First-principles data

crystal & case & theory & mean Pb-O bond length [Å] & mean Fe-O bond length [Å] & shortest intermolecular F-C contact [Å] & shortest intermolecular F-H contact [Å] & shortest intermolecular F-F contact [Å] & shortest intermolecular Pb-O contact [Å] \\
\hline
solid FePb2(hfac)6 & ordered model of a disordered molecular crystal, space group P$\bar{1}$, Z = 1 (primitive cell) & rev-vdW-DF2 & 2.481 & 2.055 & 3.05 & 2.49 & 2.83 & 2.72 \\